Simulation summary

| Crystal | Case | Theory | Remark | Quadrupole coupling C_Q of ¹¹⁵In [MHz] |
|---|---|---|---|---|
| low-density amorphous InGaZnO4 (5.53 g/cm³) | In atom (bonded to 4 O at 2.03 to 2.10 Å), melt-quench model no. 6, without defects | r²SCAN with semicore states | such values missed their lab check, which had only other elements; a learned potential made the glass; the sign means little, as η is near 1 | -136 |